{"compound": "La₄BiSb", "space_group": "I4mm, no. 107", "system": "neutral vacancy on the bismuth sublattice, 30 atoms per supercell", "method": "DFT (PBE)", "DOS within ~0.4 eV of E_F [states/eV per atom]": 1.352}
{"compound": "manganese monoselenide", "space_group": "R3̄m, no. 166", "system": "neutral manganese antisite on the selenium site, 28 atoms per supercell", "method": "PBE+U", "total magnetization of the cell [μB]": 3, "maximum spin magnetic moment on a single atom [μB]": 4.523}
{"compound": "SrPdCdGa2", "space_group": "P4/nmm", "system": "(100) surface, 8.8 Å film", "method": "DFT (PBE)", "remark": "doubtful: it includes the strain energy of another functional's geometry", "surface energy γ [J/m^2]": 0.79}
{"compound": "FePSe3", "space_group": "R-3", "system": "sheet, 1 layer", "method": "DFT-LDA", "remark": "doubtful", "electron affinity (EA) [eV]": 4.83}
{"compound": "HfThSi₂O₈", "space_group": "I4̄m2, no. 119", "method": "MACE-MPA-0 (machine-learned potential)", "Voigt–Reuss–Hill shear modulus [GPa]": 67.85, "E_Hill [GPa]": 180.0, "highest Γ-point phonon frequency of the simulation cell [1/cm]": 947.4, "enthalpy of mixing ΔH_mix from the I41/amd end members ThSiO₄ and HfSiO₄ [meV/atom]": 60.58, "ν (Hill average)": 0.326, "polycrystalline longitudinal elastic wave velocity v_l [km s⁻¹]": 6.290}
{"compound": "(112̄0)-oriented Ga₂CO surface", "space_group": "P3m1, no. 156", "system": "thickness t = 5.0 Å", "method": "PBE+D3(BJ)", "remark": "doubtful", "WF [eV]": 4.85}
{"compound": "(112̄0)-oriented 1T-nickel ditelluride surface", "space_group": "P3̄m1, no. 164", "system": "thickness t = 5.8 Å", "method": "DFT (PBE)", "DOS within ~0.2 eV of E_F [states/eV per atom]": 0.754}
{"compound": "Ga₂AlPAs₂", "space_group": "P3m1, no. 156", "method": "DFT (PBE)", "remark": "without LO-TO splitting", "top zone-centre optical mode [1/cm]": 414}
{"compound": "Ga2Al3As4Sb", "space_group": "R3m", "system": "(11-20) surface, 4.1 Å film", "method": "optB88-vdW", "remark": "doubtful: it includes the strain energy of another functional's geometry", "surface energy γ [J/m^2]": 0.60}
{"compound": "GeSi₅", "space_group": "P1̄, no. 2", "system": "antimony incorporated on the germanium sublattice, substituted fraction x = 1/4", "method": "PET-MAD-S 1.6 (machine-learned potential)", "substitution energy E_sub [eV]": 0.74}
{"compound": "Nb4FeSe8", "space_group": "C2/m", "system": "sheet, 1 layer", "method": "DFT-LDA", "DOS within ~0.2 eV of E_F [states/eV per atom]": 0.449}
{"compound": "CaAsTe3", "space_group": "R-3", "system": "sheet, 3 layers", "method": "HSE06@PBE", "calculated smallest direct gap [eV]": 1.167}